Q: What does HSE06@PBE give for magnesium germanium arsenide (MgGeAs2) (space group Pna21, #33)?
A: The computed minimum direct energy gap is 1.509 eV.

Task: estimate the r2SCAN result for FePdB2 (space group Amm2).
Answer: net magnetic moment μ 0.46 μB per atom

Q: What does PBE give for InGa2AlSb4 (space group R3m, #160) (+2% biaxial strain in the (11-20) plane)?
A: The V/N is 32.6 Å3/atom.

Q: What does PET-MAD-S 1.6 (machine-learned potential) give for PbZnSSe (space group R3m) (remark: doubtful: it includes the strain energy of another functional's geometry)?
A: The E_f is -0.65 eV per atom.